Calculated properties

crystal, symmetry, system, lab value, functional, remark, result
scandium indium nitride Sc₂InN₃, P3̄m1, +1% axial strain in the [0001] direction, -, WC, -, calculated bandgap 0.9 eV
Zr₂MoPd intermetallic, P4/mmm, -, -, MACE-MPA-0 (machine-learned potential), -, "elastic constant C44 41.34 GPa; ν (Hill average) 0.343; speed of sound (longitudinal, polycrystalline) 5.057 km s⁻¹; isotropic aggregate V_S 2.473 km s⁻¹; Debye temperature (elastic) 312.4 K"
ZrTiTa4Mo6, C2/m, at 7.5 GPa, -, PET-OMat-S (machine-learned potential), without LO-TO splitting, maximum zone-center phonon frequency (no LO-TO splitting) 260 cm⁻¹
Cu2Sb-type MnAlGe, P4/nmm, -2% biaxial strain in the (110) plane, "unstrained MnAlGe (Cu2Sb type, P4/nmm): saturation moment per atom = 0.567 μB", rev-vdW-DF2, -, magnetization M 0.6 μB/atom
Nb₃In intermetallic, P4/mmm, -, -, r2SCAN meta-GGA, -, density of states within about 0.4 eV of the Fermi energy 0.608 states/eV per atom
HgBiSbF8, Cm, -, -, r2SCAN+SOC, -, hole effective mass m_h* harmonically averaged over directions 2.214 m_0
FrRuCl₄F₂, P1̄, -, -, HSE06 hybrid DFT, not the ground state, magnetization M 0.4 μB/atom
barium lead sulfide BaPb₃S₄, Cmmm, -, -, GGA-PBEsol, -, calculated minimum direct band gap 0.747 eV
tungsten vanadium carbide WV₃C₄, Amm2, -, -, PET-OMAD-S (machine-learned potential), -, lowest zone-centre optic mode frequency (negative when imaginary) 97.02 cm⁻¹
manganese iron gold carbide MnFeAuC, P2/m, -, -, r2SCAN+rVV10, -, magnetization M 1.2 μB/atom
Sn2AsPS6, R3, -, -, GGA-PBEsol, doubtful: it includes the strain energy of another functional's geometry, alloy formation enthalpy from the R3̄ parent compounds SnPS₃ and SnAsS₃ 0.615 meV/atom
BaSrSn intermetallic, F4̄3m, -, -, DFT-LDA, -, Hill shear modulus 11.86 GPa; Young's modulus (Voigt–Reuss–Hill average) 30.96 GPa; elastic constant C11 48.02 GPa; elastic constant C12 15.64 GPa; elastic constant C44 9.61 GPa